Computed values

Within r²SCAN+rVV10, C₂₀H₃₂Cl₂CuN₄O₁₂ [No. 2] is found to have a mean Bader effective charge QB of N of -0.72 e, a mean Bader effective charge QB of H of 0.38 e, a mean Bader effective charge QB of Cu of 1.33 e, a mean Bader effective charge QB of C of 0.17 e, a mean Bader effective charge QB of O of -1.05 e and a mean Bader effective charge QB of Cl of -0.76 e.

Ca₂MnB₂O₆ [No. 12] was studied in r²SCAN+U, where its electron effective mass at 11° from the c axis equals 0.61 m0, its electron effective mass m* along a direction tilted 11° from the reciprocal axis a* equals 0.91 m0 and its electron mass parallel to the b-axis equals 1.1 m0.

C6H4ClIO2S [P21/c] was studied in r²SCAN+rVV10, where its per-atom electron population of the occupied S(3p) states equals 1.6, its sulfur 3p band centre (filled states only, valence band top at zero) equals -7.21 eV, its per-atom electron population of the occupied I(5p) states equals 4.9, its iodine 5p band centre (filled states only, valence band top at zero) equals -1.16 eV, its per-atom electron population of the occupied Cl(3p) states equals 5.2 and its chlorine 3p band centre (filled states only, valence band top at zero) equals -2.86 eV.

Within r²SCAN, Co₉MnTi₂ [No. 160] is found to have a magnetic polarization J of 1.22 T and a spin polarisation at the Fermi level of -29 %.

Within r²SCAN shifted to the HSE06 gap, TcK₃Rb₂O₆ [No. 12] is found to have an optical absorption edge at 1 μm⁻¹ (direct transitions only) of 3.11 eV, a theoretical onset energy in excess of the band gap Eg of 0.27 eV, an optical absorption edge at 10 μm⁻¹ (direct transitions only) of 3.45 eV, an α at 589 nm (direct transitions only) of 0.00 per μm and an ideal solar cell efficiency for a 0.5 μm thick absorber with direct absorption only of 3.4 %.

Within r²SCAN, Pd2ZrAl [P63/mmc] is found to have an imaginary part of the interband dielectric function at 0.5 eV of 29, an imaginary part of the interband dielectric function at 0.75 eV of 30, an imaginary part of the interband dielectric function at 1 eV of 21, an imaginary part of the interband dielectric function at 1.25 eV of 14, an imaginary part of the interband dielectric function at 1.5 eV of 11 and an imaginary part of the interband dielectric function at 2 eV of 11.

La3Zn2Ge4 [C2/m] was studied in r²SCAN, where its second-order elastic constant C44 equals 39.6 GPa, its second-order elastic constant C55 equals 34.9 GPa, its second-order elastic constant C66 equals 61.2 GPa, its second-order elastic constant C15 equals 2.4 GPa, its second-order elastic constant C25 equals -3.3 GPa and its second-order elastic constant C35 equals -6.0 GPa.

Ga₅Rh₆Si [No. 71] was studied in r²SCAN, where its density of states at the Fermi energy equals 0.32 per eV per atom.